Computed values

MgCdZn2Te4 (P3m1, no. 156) was studied in DFT-PBEsol, where its ΔEf equals -0.48 eV/atom.

Within EAM (force field), Ti2PtNiAl2 (P-6m2, no. 187) is found to have a bulk modulus of 100 GPa.

Within MACE-MPA-0+D3(BJ) (machine-learned potential), Se4O9 (R-3, no. 148) (-3% (0001) biaxial strain, out-of-plane dimension fixed) is found to have a lowest zone-center optical phonon frequency (negative if imaginary) of 73.96 1/cm.

Within DFT-PBEsol, Mn2PtGe (P4/mmm, no. 123) (-1.2% uniaxial deformation along [100]) is found to have a volume per atom of 13.1 Å³ per atom.

W2SnS3Se3 (Cm) (+0.8% biaxial strain in the (001) plane) was studied in HSE06+D3(BJ), where its computed minimum direct band gap equals 0.986 eV, its E_strain equals 1.801 meV per atom and its mean in-plane stress (negative in compression) equals 1.816 GPa.

Within HSE06+BSE, Ga3AlN4 (Amm2) (+1.5% uniaxial strain along [001]) is found to have a real part of the complex refractive index at 589 nm with excitonic effects of 2.396.

Within CHGNet 0.3.0 (machine-learned potential), Na2Fe2OS2 (I4/mmm) is found to have a single-crystal elastic constant C44 of 6.11 GPa, a VRH Poisson's ratio of 0.408, a polycrystalline longitudinal sound velocity of 4.343 km/s, a polycrystalline transverse sound velocity of 1.714 km/s and an elastic-constant Debye temperature TD of 226.0 K.

ordered Sr0.5Ca0.5O (I4_1/amd, no. 141) (+3% axial strain along [110] at fixed cross-section) was studied in rigid-ion Morse (force field), where its E_strain equals 6.143 meV per atom and its σ_uniaxial (tensile > 0) equals 4.170 GPa.

NiAs-type aluminum phosphide was studied in DFT-PBEsol, where its lowest zone-center optical phonon frequency (negative if imaginary) equals 188.4 1/cm.

Within DFT-r2SCAN, TiFe2Pb (Fm-3m, no. 225) is found to have a ΔEf of 0.31 eV/atom.

Within DFT-HSE06, Zr3IrNi2Zn3 (P-62m, no. 189) is found to have a density of states N(E) averaged over approximately EF ± 0.2 eV of 0.532 states/eV per atom.

Sr3Ca3CoCu2Al3 (Cm, no. 8) was studied in DFT-HSE06, where its density of states N(E) averaged over approximately EF ± 0.4 eV equals 0.698 states/eV per atom and its formation energy referenced to the R3m phases of SrCaCuAl and SrCaCoAl equals 1.136 meV per atom.